DFT results

r2SCAN predicts that Ba3Sn4Ge2 in Pnma, No. 62 has a K0 of 27 GPa.